Calculated properties

CoMo₂As₃ in Pnma, no. 62
functional: r²SCAN
V/N: 15.5 Å³/atom

NiSr₂O₄ in I4/mmm, no. 139, V_{O}⁰ defect, O-rich regime
functional: r²SCAN+U
defect formation energy: 0.34 eV

MoTaN₂ in P-6m2, no. 187, (0001) facet
functional: r²SCAN
surface energy σ: 1.42 J m⁻²

Ge₉As in R3m, no. 160
functional: r²SCAN+rVV10
ρ_calc: 5.36 g cm⁻³
formation energy ΔEcp relative to the most competing phases: 23 meV/atom
cohesive energy Ec: 3.95 eV atom⁻¹
DOS(EF): 0.02 per eV per atom

HgCdAl4Te8 in C2
functional: HSE
calculated band gap: 2.09 eV

BeReON2H in R3m
functional: r²SCAN+rVV10
heat of formation: -1.17 eV atom⁻¹

BiAsO₄ in I4₁/amd, no. 141
functional: a calculation of effective masses (r²SCAN on HSE06's structure, without spin-orbit coupling)
electron DOS mass: 4.24 m_e
DOS effective mass md* for holes: 3.50 m_e
average effective mass of holes: 0.98 m_e
minimum energy separation to the next conduction band for states near the CBM: 0.00 eV
smallest principal value of the conduction-band effective mass tensor: 1.16 m_e
maximum directional electron effective mass: 2.02 m_e

Sn₉O₁₄ in P2/c, no. 13
functional: r²SCAN+rVV10
magnetic moment: 0.00 μB/atom